Computed values

crystal; symmetry; case; theory; remark; specific surface energy [J/m²]
MgPdTeO6; Pnc2; (013) surface; r2SCAN; may be polar; 1.3